Q: What does r²SCAN give for a (1 1 0)-oriented surface of Y2RuIr (Fm-3m) (remark: on (110), with the saddle 0.13 eV below the gas)?
A: The DFT-r2SCAN reaction barrier for CH4 dissociation starting from the free molecule and clean surface is 0.00 eV.

Task: estimate the r²SCAN result for a (0 0 1)-oriented surface of SnIr2Te2Se (P21) (remark: on (001), next to Ir).
Answer: DFT-r2SCAN reaction barrier for CH4 dissociation starting from the free molecule and clean surface 0.31 eV, r²SCAN barrier height ΔE‡ for dissociating adsorbed CH4 0.40 eV and r2SCAN transition-state energy for CH4 dissociation 0.31 eV

Task: estimate the r²SCAN result for a (0 0 1)-oriented surface of LaRuGe (P4/nmm) (remark: on (001), C next to La, H to Ge and La).
Answer: DFT-r2SCAN reaction barrier for CH4 dissociation starting from the free molecule and clean surface 1.3 eV, r²SCAN barrier height ΔE‡ for dissociating adsorbed CH4 1.41 eV and r2SCAN transition-state energy for CH4 dissociation 1.30 eV

Q: What does r²SCAN give for a (1 1 0)-oriented surface of Y2RuRh (Fm-3m) (remark: on (110), C next to Ru and Y, H to Ru)?
A: The DFT-r2SCAN reaction barrier for CH4 dissociation starting from the free molecule and clean surface is 0.00 eV, the r²SCAN barrier height ΔE‡ for dissociating adsorbed CH4 is 0.12 eV and the r2SCAN transition-state energy for CH4 dissociation is 0.00 eV.

Task: estimate the r²SCAN result for a (0001)-oriented surface of Pd5Te (P-62m) (remark: on the Pd side of (0001), next to Pd).
Answer: DFT-r2SCAN reaction barrier for CH4 dissociation starting from the free molecule and clean surface 0.77 eV, r²SCAN barrier height ΔE‡ for dissociating adsorbed CH4 0.89 eV, r2SCAN transition-state energy for CH4 dissociation 0.77 eV and r2SCAN dissociative adsorption energy of CH4 (adjacent fragments) 0.19 eV

Task: estimate the r²SCAN result for a (1 0 1)-oriented surface of Hf2Nb3Ge4 (Pnma) (remark: on (101), next to Hf and Nb).
Answer: DFT-r2SCAN reaction barrier for CH4 dissociation starting from the free molecule and clean surface 0.23 eV, r²SCAN barrier height ΔE‡ for dissociating adsorbed CH4 0.52 eV, r2SCAN transition-state energy for CH4 dissociation 0.23 eV and r2SCAN dissociative adsorption energy of CH4 (adjacent fragments) -0.60 eV

Task: estimate the r²SCAN result for a (1 0 3)-oriented surface of YTcN2 (Pnma) (remark: on (103), next to Tc).
Answer: DFT-r2SCAN reaction barrier for CH4 dissociation starting from the free molecule and clean surface 0.25 eV, r²SCAN barrier height ΔE‡ for dissociating adsorbed CH4 0.49 eV and r2SCAN transition-state energy for CH4 dissociation 0.25 eV

Task: estimate the r²SCAN result for a (10-11)-oriented surface of MoGa3Al (R-3m) (remark: on (10−11), next to Mo).
Answer: DFT-r2SCAN reaction barrier for CH4 dissociation starting from the free molecule and clean surface 1.06 eV and r2SCAN transition-state energy for CH4 dissociation 1.06 eV

Q: What does r²SCAN give for a (1 0 1)-oriented surface of La4Ni3IrAl4 (Pm) (remark: on the LaNi side of (101), C next to La, H to La and Ni)?
A: The DFT-r2SCAN reaction barrier for CH4 dissociation starting from the free molecule and clean surface is 0.59 eV, the r²SCAN barrier height ΔE‡ for dissociating adsorbed CH4 is 0.75 eV and the r2SCAN transition-state energy for CH4 dissociation is 0.59 eV.

Q: What does r²SCAN give for the (001) surface of LiThB4C4 (P4/mnc) (remark: on (001), next to Th)?
A: The DFT-r2SCAN reaction barrier for CH4 dissociation starting from the free molecule and clean surface is 0.64 eV, the r²SCAN barrier height ΔE‡ for dissociating adsorbed CH4 is 0.88 eV and the r2SCAN transition-state energy for CH4 dissociation is 0.64 eV.

Task: estimate the r²SCAN result for the (0001) surface of Mg2IrCu3 (R-3m) (remark: on the Mg side of (0001), next to Ir).
Answer: DFT-r2SCAN reaction barrier for CH4 dissociation starting from the free molecule and clean surface 0.36 eV, r²SCAN barrier height ΔE‡ for dissociating adsorbed CH4 0.46 eV and r2SCAN transition-state energy for CH4 dissociation 0.36 eV

Task: estimate the r²SCAN result for a (1 2 0)-oriented surface of TiNi5Pt5ZnAl8 (I-4) (remark: on (120), C next to Ti, H to Ni and Ti).
Answer: DFT-r2SCAN reaction barrier for CH4 dissociation starting from the free molecule and clean surface 0.49 eV, r²SCAN barrier height ΔE‡ for dissociating adsorbed CH4 0.78 eV, r2SCAN transition-state energy for CH4 dissociation 0.49 eV and r2SCAN dissociative adsorption energy of CH4 (adjacent fragments) 0.05 eV

Task: estimate the r²SCAN result for a (10-12)-oriented surface of Ca2PtCuAs2 (P-6m2) (remark: on the PtAs side of (10−12), C next to Ca and Pt, H to Pt).
Answer: DFT-r2SCAN reaction barrier for CH4 dissociation starting from the free molecule and clean surface 0.68 eV, r²SCAN barrier height ΔE‡ for dissociating adsorbed CH4 0.83 eV, r2SCAN transition-state energy for CH4 dissociation 0.68 eV and r2SCAN dissociative adsorption energy of CH4 (adjacent fragments) -0.36 eV

Q: What does r²SCAN give for a (0 0 1)-oriented surface of ThB2C2 (P4/mbm) (remark: on the Th side of (001), next to Th)?
A: The DFT-r2SCAN reaction barrier for CH4 dissociation starting from the free molecule and clean surface is 0.49 eV, the r²SCAN barrier height ΔE‡ for dissociating adsorbed CH4 is 0.57 eV, the r2SCAN transition-state energy for CH4 dissociation is 0.49 eV and the r2SCAN dissociative adsorption energy of CH4 (adjacent fragments) is -1.55 eV.

Q: What does r²SCAN give for the (001) surface of LiMgScNb6O11 (P21/m) (remark: on (001), C next to Sc, H to O and Sc)?
A: The DFT-r2SCAN reaction barrier for CH4 dissociation starting from the free molecule and clean surface is 0.24 eV, the r²SCAN barrier height ΔE‡ for dissociating adsorbed CH4 is 0.56 eV and the r2SCAN transition-state energy for CH4 dissociation is 0.24 eV.

Task: estimate the r²SCAN result for a (1 1 1)-oriented surface of LaTh2Sc (P4/mmm) (remark: on (111), C next to La, Sc and Th, H to Sc and Th).
Answer: DFT-r2SCAN reaction barrier for CH4 dissociation starting from the free molecule and clean surface 0.72 eV, r²SCAN barrier height ΔE‡ for dissociating adsorbed CH4 0.85 eV, r2SCAN transition-state energy for CH4 dissociation 0.72 eV and r2SCAN dissociative adsorption energy of CH4 (adjacent fragments) -0.89 eV

Task: estimate the r²SCAN result for a (1 1 0)-oriented surface of ZrOsTe (F-43m) (remark: on (110), next to Os).
Answer: DFT-r2SCAN reaction barrier for CH4 dissociation starting from the free molecule and clean surface 0.27 eV, r²SCAN barrier height ΔE‡ for dissociating adsorbed CH4 0.52 eV and r2SCAN transition-state energy for CH4 dissociation 0.27 eV

Task: estimate the r²SCAN result for a (0 0 1)-oriented surface of La2ZnO2 (I4/mmm) (remark: on the La side of (001), next to La).
Answer: DFT-r2SCAN reaction barrier for CH4 dissociation starting from the free molecule and clean surface 0.80 eV, r2SCAN dissociative adsorption energy of CH4 (adjacent fragments) -0.88 eV and r2SCAN transition-state energy for CH4 dissociation 0.80 eV

Q: What does r²SCAN give for a (1 1 1)-oriented surface of Sr6ZrO8 (Fm-3m) (remark: on (111), C nearest to Sr, H to O)?
A: The DFT-r2SCAN reaction barrier for CH4 dissociation starting from the free molecule and clean surface is 0.20 eV.

Task: estimate the r²SCAN result for a (1 0 -1)-oriented surface of ThRh2As (P21/c) (remark: on (10−1), next to Rh).
Answer: DFT-r2SCAN reaction barrier for CH4 dissociation starting from the free molecule and clean surface 0.56 eV, r²SCAN barrier height ΔE‡ for dissociating adsorbed CH4 0.80 eV and r2SCAN transition-state energy for CH4 dissociation 0.56 eV

Q: What does r²SCAN give for the (11-20) surface of ScRhZrRuTe2 (R3m) (remark: on (11−20), C next to Ru and Zr, H to Ru)?
A: The DFT-r2SCAN reaction barrier for CH4 dissociation starting from the free molecule and clean surface is 0.28 eV, the r²SCAN barrier height ΔE‡ for dissociating adsorbed CH4 is 0.52 eV and the r2SCAN transition-state energy for CH4 dissociation is 0.28 eV.

Q: What does r²SCAN give for the (100) surface of LaNiIrGaGe (P4/nmm) (remark: on (100), next to Ir)?
A: The DFT-r2SCAN reaction barrier for CH4 dissociation starting from the free molecule and clean surface is 0.80 eV, the r²SCAN barrier height ΔE‡ for dissociating adsorbed CH4 is 0.99 eV, the r2SCAN transition-state energy for CH4 dissociation is 0.80 eV and the r2SCAN dissociative adsorption energy of CH4 (adjacent fragments) is 0.24 eV.

Q: What does r²SCAN give for a (1 0 0)-oriented surface of Pd37Se30 (Pm-3m) (remark: on the Se side of (100), next to Pd)?
A: The DFT-r2SCAN reaction barrier for CH4 dissociation starting from the free molecule and clean surface is 1.09 eV, the r2SCAN transition-state energy for CH4 dissociation is 1.09 eV and the r2SCAN dissociative adsorption energy of CH4 (adjacent fragments) is 0.84 eV.

Task: estimate the r²SCAN result for a (0 0 1)-oriented surface of Lu17HfZr7Al15C32 (Cm) (remark: on the HfAl7 side of (001), C next to Hf, H to C and Hf).
Answer: DFT-r2SCAN reaction barrier for CH4 dissociation starting from the free molecule and clean surface 0.63 eV, r²SCAN barrier height ΔE‡ for dissociating adsorbed CH4 0.99 eV and r2SCAN transition-state energy for CH4 dissociation 0.63 eV

Q: What does r²SCAN give for the (201) surface of CaPt2As (Pnma) (remark: on (201), next to Pt)?
A: The DFT-r2SCAN reaction barrier for CH4 dissociation starting from the free molecule and clean surface is 1.09 eV, the r²SCAN barrier height ΔE‡ for dissociating adsorbed CH4 is 1.31 eV and the r2SCAN transition-state energy for CH4 dissociation is 1.09 eV.

Task: estimate the r²SCAN result for the (001) surface of Rb4Mg4RhBi3 (C2/m) (remark: on (001), C next to Rh, H to Rb and Rh).
Answer: DFT-r2SCAN reaction barrier for CH4 dissociation starting from the free molecule and clean surface 0.70 eV, r²SCAN barrier height ΔE‡ for dissociating adsorbed CH4 0.78 eV and r2SCAN transition-state energy for CH4 dissociation 0.70 eV

Task: estimate the r²SCAN result for a (0 0 1)-oriented surface of Nb2HgZn5 (P4/mmm) (remark: on the NbHg side of (001), next to Nb).
Answer: DFT-r2SCAN reaction barrier for CH4 dissociation starting from the free molecule and clean surface 0.48 eV, r²SCAN barrier height ΔE‡ for dissociating adsorbed CH4 0.67 eV, r2SCAN transition-state energy for CH4 dissociation 0.48 eV and r2SCAN dissociative adsorption energy of CH4 (adjacent fragments) -0.13 eV

Q: What does r²SCAN give for a (1 1 0)-oriented surface of Sc2NiGa (Fm-3m) (remark: on (110), C next to Sc, H to Ni and Sc)?
A: The DFT-r2SCAN reaction barrier for CH4 dissociation starting from the free molecule and clean surface is 0.35 eV, the r²SCAN barrier height ΔE‡ for dissociating adsorbed CH4 is 0.51 eV and the r2SCAN transition-state energy for CH4 dissociation is 0.35 eV.

Task: estimate the r²SCAN result for a (0001)-oriented surface of mu-phase Ta7Fe6 (remark: on the Ta side of (0001), next to Ta).
Answer: DFT-r2SCAN reaction barrier for CH4 dissociation starting from the free molecule and clean surface 0.25 eV, r²SCAN barrier height ΔE‡ for dissociating adsorbed CH4 0.42 eV, r2SCAN transition-state energy for CH4 dissociation 0.25 eV and r2SCAN dissociative adsorption energy of CH4 (adjacent fragments) -0.95 eV

Task: estimate the r²SCAN result for the (101) surface of Hf2Nb3Si4 (Pnma) (remark: on (101), next to Hf and Nb).
Answer: DFT-r2SCAN reaction barrier for CH4 dissociation starting from the free molecule and clean surface 0.26 eV, r²SCAN barrier height ΔE‡ for dissociating adsorbed CH4 0.55 eV, r2SCAN transition-state energy for CH4 dissociation 0.26 eV and r2SCAN dissociative adsorption energy of CH4 (adjacent fragments) -0.50 eV

Task: estimate the r²SCAN result for a (0 1 0)-oriented surface of GdFeO3-type YTiO3 (remark: on (010), C next to Y, H to O and Y).
Answer: DFT-r2SCAN reaction barrier for CH4 dissociation starting from the free molecule and clean surface 0.92 eV, r²SCAN barrier height ΔE‡ for dissociating adsorbed CH4 1.09 eV and r2SCAN transition-state energy for CH4 dissociation 0.92 eV

Q: What does r²SCAN give for a (1 0 0)-oriented surface of ZrNi8InGa6 (P4/mmm) (remark: on the ZrNi4Ga3 side of (100), C next to Zr, H to Ni and Zr)?
A: The DFT-r2SCAN reaction barrier for CH4 dissociation starting from the free molecule and clean surface is 0.39 eV, the r²SCAN barrier height ΔE‡ for dissociating adsorbed CH4 is 0.72 eV, the r2SCAN transition-state energy for CH4 dissociation is 0.39 eV and the r2SCAN dissociative adsorption energy of CH4 (adjacent fragments) is -0.42 eV.